Task: estimate the r2SCAN meta-GGA result for K3Na3Ge4O (P63mc).
Answer: mass per unit volume 2.42 g cm⁻³, formation energy with respect to competing phases 103 meV atom⁻¹ and E_coh 2.67 eV atom⁻¹